- Na6(SO4)2IF (Fm-3m, #225): r²SCAN+SOC spin splitting of the valence band 0.00 meV, valence-band spin-splitting constant 0.00 eV Å, conduction-band spin splitting 0.00 meV, SOC-induced spin-splitting parameter α (conduction band) 0.00 eV Å